crystal	space group	case	functional	remark	result
Cu2O(100) with 5.6 bridging OH per nm² (a model of copper's native oxide), carrying the product of O-H* + Ru(PhEt)(Et-chd) → O-Ru(PhEt)(Et-chd·H)*	-	reaction Ru(PhEt)(Et-chd·H)* + H2 → RuH(PhEt)(Et-chd·H)* + H* (with that H on an atom that held the fragment), 1.43 nm² periodic slab, gas held at 10 Pa	transition-state theory on optB88-vdW//r2SCAN+rVV10	not checked against measurements; a by-product's leaving isn't counted; a lower path may exist; a product has no bond to the surface, and might desorb; other bonds change too; with estimated vibrations	log10 of the net rate per site in s⁻¹, ignoring competing reactions (150 °C) -9.0; log10 of the net rate per site in s⁻¹, ignoring competing reactions (250 °C) -6.5; log10 of the net rate per site in s⁻¹, ignoring competing reactions (350 °C) -4.8; log10 of the net rate per site in s⁻¹, ignoring competing reactions (450 °C) -4.4
gas-phase dissociation Rh(allyl)(CO) → Rh(allyl) + CO	-	-	PBE0-D3(BJ)//ωB97X-D3(BJ)	not checked against measurements	bond dissociation energy at 0 K 2.12 eV
AlFI2 on the Al/Co-terminated (110) surface of CoAl	-	-	detailed balance with unit sticking on rev-vdW-DF2	this method missed its lab check on binding energies; an adsorbate has partly split; some starts fell apart, so it may be short-lived	log10 of the desorption rate constant in s⁻¹ (200 °C) -19.1; log10 of the desorption rate constant in s⁻¹ (300 °C) -12.8; log10 of the desorption rate constant in s⁻¹ (400 °C) -8.4
H-covered Si(001)-2×1, with one C atom just under the site	-	reaction SiCl2(g) + H* → SiHCl2* (insertion in a surface bond) at a surface Si atom, 2.36 nm² cell	transition-state theory on HSE06-D3(BJ)//r2SCAN+rVV10	not checked against measurements	log10 of the rate of crossing the barrier in s⁻¹ (from the gas at 1 Torr, per free site, 400 °C) 3.0; log10 of the rate of crossing the barrier in s⁻¹ (from the gas at 1 Torr, per free site, 600 °C) 2.6; log10 of the rate of crossing the barrier in s⁻¹ (from the gas at 1 Torr, per free site, 800 °C) 2.5; log10 of the rate of crossing the barrier in s⁻¹ (from the gas at 1 Torr, per free site, 1000 °C) 2.4; log10 of the rate constant of crossing the barrier in s⁻¹ (from the adsorbed state, 400 °C) 8.1; log10 of the rate constant of crossing the barrier in s⁻¹ (from the adsorbed state, 600 °C) 9.1
reaction BCl(NH2)⁺(g) → BCl⁺(g) + NH2(g)	-	-	ωB97M-V//ωB97X-D3(BJ)	not checked against measurements	dissociation energy at 0 K 7.23 eV
bare Cu(111)	-	tetrakis(ethylmethylamido)hafnium adsorbed, 1.48 nm² cell	r2SCAN+rVV10	-	change in the cell's dipole moment on adsorption (positive if its positive end points outward) 1.13 e Å; change in work function on adsorption -1.37 eV; zero-point correction to the adsorption energy 0.04 eV; harmonic entropy of adsorption (250 °C, 1 bar) -265 J/(mol K)
oxidation of the Ga–As bond in the GaAs cluster model Ga(OH)2(H2O)-AsH2 by HO2⁻ in water	-	explicit solvation by 3 extra waters, 1 molar etchant, oxidation in more than one elementary step	r2SCAN-D4/SMD//B3LYP-D4	this method missed its lab check; includes the metal's uptake of water; the metal may hold too few waters	Gibbs energy of the product complex relative to the separated reactants (25 °C) -355.8 kJ/mol
amorphous 4:1:1 indium-gallium-zinc oxide	-	Zn atom (bonded to 4 O and 1 H; to 4 O without the defect; 2.24 Å from the defect) at interstitial H (charge -1; as H on metal; nearest metals In at 1.8 Å, In at 2.1 Å, Zn at 2.2 Å, Zn at 2.8 Å and Ga at 3.0 Å)	HSE06 on r2SCAN geometries	such values missed their lab check; a learned potential made the glass; the structure isn't a minimum in HSE06; usually not the lowest form at this charge; the sign means little, as η is near 1	quadrupole coupling C_Q of ⁶⁷Zn -26.5 MHz
titanium nitride (TiN)	#225	suspended (111)-oriented film, 1.83 nm in thickness,, thickness 15 atomic layers, two Ti-terminated surfaces, T = 300 K, I ∥ [10-1]	RPBE on rescaled r2SCAN geometries	not checked against measurements	ballistic conductance per width (Fermi level shifted by -0.2 eV) 14.1 G₀/nm; ballistic conductance per width (Fermi level shifted by -0.1 eV) 14.5 G₀/nm; ballistic conductance per width (Fermi level shifted by +0.1 eV) 16.0 G₀/nm; ballistic conductance per width (Fermi level shifted by +0.2 eV) 16.7 G₀/nm
R3m-phase InGaZnO4 doped on the Zn site at Sb/(Sb + Zn) = 11.1 at.% (1.4×10²¹ Sb atoms/cm³)	-	periodically doped crystal, Ga and Zn segregated by layer, neutral dopants, cell held at the pristine r2SCAN size and shape, no spin-orbit interaction	HSE06 on r2SCAN geometries	this method missed its lab check	Fermi level above the valence band edge 4.443 eV; rise of the absorption edge 1.460 eV; optical effective mass of the electrons 0.488 m_e; unscreened plasma energy 1.96 eV
the asymmetric 59° grain boundary (-3 1 7)/(0 0 -1) in MnP-type NiSi	-	-	r2SCAN + Landauer transport	this method missed its lab check on pure metals' clean boundaries; a lower structure may exist	specific resistance 2.87 fΩ m²; mean electron reflection probability (incident from the (-3 1 7) grain) 62.8 %; mean electron reflection probability (incident from the (0 0 -1) grain) 58.3 %; Landauer conductance per area 0.2109 ×10¹⁵ S/m²
MoO(CH3)Cl3* + H* -> MoOCl3* + CH4* on Mo (321)	-	-	harmonic transition-state theory on r2SCAN+rVV10//rev-vdW-DF2	the same calculation in rev-vdW-DF2 missed its lab check on barriers; only an estimate, as no saddle converged; further bonds break past the saddle	log10 of the forward rate constant in s⁻¹ (200 °C, per site at unit coverages) 4.2; log10 of the forward rate constant in s⁻¹ (300 °C, per site at unit coverages) 5.9; log10 of the forward rate constant in s⁻¹ (400 °C, per site at unit coverages) 7.1; log10 of the backward rate constant in s⁻¹ (300 °C, per site at unit coverages) 3.2
AlN(0001), with NH2 on three in four of the top Al atoms and NH3 on the rest	-	reaction N-H* + Si(nPr)(OMe)3 → N-Si(nPr)(OMe)2* + MeOH (Si(nPr)(OMe)3 = trimethoxy(propyl)silane), 1.00 nm² cell, gas at 10 Pa	transition-state theory on optB88-vdW//r2SCAN+rVV10	r2SCAN+rVV10 missed its lab check on sticking probabilities; a higher saddle may lie on the way; the polar slab has an unscreened field	log10 of the net rate per site in s⁻¹, ignoring competing reactions (150 °C) -13.8; log10 of the net rate per site in s⁻¹, ignoring competing reactions (250 °C) -12.0; log10 of the net rate per site in s⁻¹, ignoring competing reactions (350 °C) -10.8; log10 of the net rate per site in s⁻¹, ignoring competing reactions (450 °C) -10.0
gas-phase DI channel e⁻ + GeCl2Br → 2e⁻ + GeClBr⁺ + Cl	-	-	ωB97M-V//ωB97X-D3(BJ)	not checked against measurements	thermochemical threshold energy at 0 K 11.81 eV
Be-doped monoclinic Hf0.5Zr0.5O2 (P21/c) with Be on 3.12% of cation sites and charge-compensating vacancies on 1.56% of O sites	-	epitaxially strained to the (111) plane of the polar phase at -2% biaxial strain, in its own lowest-energy orientation, single Zr16Hf15BeO63 SQS	r2SCAN+rVV10	the monoclinic phase is strongly distorted	volume per cation site 34.33 Å³; mean in-plane stress (positive if tensile) -1.8 GPa
HF on the (101) surface of α-cristobalite SiO2 carrying 4.9 NH2 groups per nm²	-	undissociated, 0.61 molecules/nm²	CCSD(T)-corrected RPA+rSE//r2SCAN+rVV10	not checked against measurements; the surface is metastable, as it has a lower form	adsorption energy (negative if bound) -0.59 eV